* FeVF4 (Cmmm), temperature: 300: r²SCAN+U share of the heat-carrying phonons' scattering that is by four-phonon collisions at 300 K by the Boltzmann equation in r2SCAN+U 14.9 %, free path beyond which half of the heat is carried at 300 K by the Boltzmann equation in r2SCAN+U 17.0 nm
* Ag2BiNi2As3O12 (I4_1/acd), temperature: 300: r²SCAN+U share of the heat-carrying phonons' scattering that is by four-phonon collisions at 300 K by the Boltzmann equation in r2SCAN+U 10.6 %, free path beyond which half of the heat is carried at 300 K by the Boltzmann equation in r2SCAN+U 25.0 nm
* NiMg4O5 (R-3m), temperature: 300: r²SCAN+U share of the heat-carrying phonons' scattering that is by four-phonon collisions at 300 K by the Boltzmann equation in r2SCAN+U 8.3 %, free path beyond which half of the heat is carried at 300 K by the Boltzmann equation in r2SCAN+U 17.7 nm, rise in the lattice thermal conductivity in r2SCAN+U at 300 K with one isotope of each element 9.2 %
* Mn2CoRbO6 (P-31m), temperature: 300: r²SCAN+U share of the heat-carrying phonons' scattering that is by four-phonon collisions at 300 K by the Boltzmann equation in r2SCAN+U 10.0 %, free path beyond which half of the heat is carried at 300 K by the Boltzmann equation in r2SCAN+U 36.7 nm